Calculated properties

* H-passivated Si(001)-(2×1), reaction H* + H* → H2(g) (recombinative desorption; both atoms leave one Ge atom) with both atoms from the first of two neighbouring top atoms that aren't dimerised (GeH-H and GeH-H), surface cell area 2.36 nm²: transition-state theory on HSE06-D3(BJ)//r2SCAN+rVV10 (remark: r2SCAN+rVV10 missed its lab check on barriers) log₁₀ of the first-order rate constant for barrier crossing at 400 °C, in s⁻¹ 1.2, log₁₀ of the first-order rate constant for barrier crossing at 600 °C, in s⁻¹ 4.1, log₁₀ of the first-order rate constant for barrier crossing at 800 °C, in s⁻¹ 5.9, log₁₀ of the first-order rate constant for barrier crossing at 1000 °C, in s⁻¹ 7.2
* amorphous SiO2 with 4.1 Si-CH3 per nm², etch step (*O)3Si(CH3) + HF(g) + NH3(g) → (*O)2SiF(CH3) + *OH + NH3(g) (HF breaking the Si-O back bond, with NH3 as the proton's relay), at the Si that starts bonded to O at 1.62, O at 1.64, O at 1.67 and C at 1.85 Å, whose 1.62 Å bond breaks, 1.45 nm² cell: transition-state theory on RPBE//r2SCAN+rVV10 (remark: r2SCAN+rVV10 missed its lab check on barriers; may include the release of crowding strain; one patch of a glass that a learned potential made; one site of one small amorphous model; the products lie above the transition state) log10 of the forward rate constant (s⁻¹) at 25 °C, starting from the adsorbed reactant -3.9, log10 of the forward rate constant (s⁻¹) at 250 °C, starting from the adsorbed reactant 2.7, log10 of the forward rate constant (s⁻¹) at 600 °C, starting from the adsorbed reactant 6.2
* otherwise H-covered Si(001)-2×1, reaction SiH3CH3(g) → SiH3* + CH3* (dissociative adsorption) at neighbouring atoms of two dimers in one row (bare Ge and bare Ge), 2.36 nm² cell: transition-state theory on HSE06-D3(BJ)//r2SCAN+rVV10 (remark: r2SCAN+rVV10 missed its lab check on barriers) base-10 logarithm of the rate constant (s⁻¹) at 800 °C, with the adsorbed state as the initial state 6.6, base-10 logarithm of the rate constant (s⁻¹) at 1000 °C, with the adsorbed state as the initial state 7.4